formula & space group & case & method & remark & result & experiment \\
\hline
cubic Laves phase NbCo2 & - & - & LDA & - & electronic density of states near the Fermi level (within about 0.4 eV) 1.589 states/eV per atom & - \\
monoclinic TaNbCN & Pm, No. 6 & - & PBEsol & - & length of lattice vector a 4.411 angstrom; unit-cell parameter b 4.412 angstrom; lattice parameter c 6.966 angstrom & - \\
rock-salt HfN & - & (001) face, 6.8 Å thick & PBEsol & - & work function φ 2.30 eV & HfN (Fm-3m): work function = 3.7 eV \\
Sb8SeSTe10 & P-1 & - & PBE+D3(BJ) & - & formation energy from the elements -0.15 eV atom⁻¹ & - \\
trigonal indium gallium aluminum nitride InGaAl4N6 & P3m1, No. 156 & neutral N vacancy (site 6 of 6), supercell size: 36 atoms & PBE & doubtful & total spin moment ms of the cell 0.124 Bohr magnetons; largest on-site spin moment 0.008 Bohr magnetons & - \\
monoclinic gallium aluminum antimonide GaAlSb2 & Cm, No. 8 & neutral Al on the Sb site (next to 1 Al and 3 Ga), referenced to the elemental phases, 32 atoms per supercell, biaxial ε∥ = -1% in (11-20) & PBEsol & - & ΔEf 1.74 eV & - \\
HgSnNP & P3m1 & neutral Sn interstitial, 36-atom cell, from the pure elements & PBEsol & doubtful: it includes the strain energy of another functional's geometry & ΔEf -0.46 eV & - \\
CuPt-ordered Ga2AsSb & R3m, No. 160 & (11-20) face, 6.2 Å thick & PBE & doubtful: so small a gap may close between the k-points & calculated band gap Eg 0.06 eV & bulk GaAs0.5Sb0.5 (alloy, F-43m): band gap = 0.81 eV \\